DFT results

hybrid DFT (HSE06) run on sphalerite ZnSe (remark: or more) finished: HSE06 minimum direct CB1–CB2 splitting near the CBM = 3 eV